Simulation summary

When cubic ordered Cd0.25Zn0.75Te in P-43m is calculated with Boltzmann equation in r²SCAN+rVV10, the coherence fraction κC/(κP + κC) at room temperature from r2SCAN BTE calculations is 1.53 %, the ratio of largest to smallest principal lattice thermal conductivity at room temperature from the phonon Boltzmann equation at the r²SCAN level is 1.00, the κ_lat along the lowest-conductivity axis (T = 300 K, BTE, r²SCAN) is 7.75 W/m-K, the average relative linewidth ⟨Γ/ω⟩ at room temperature from the r2SCAN phonon Boltzmann equation is 1.19 % and the r2SCAN BTE lattice thermal conductivity at room temperature, averaged over x, y and z is 7.75 W/m-K.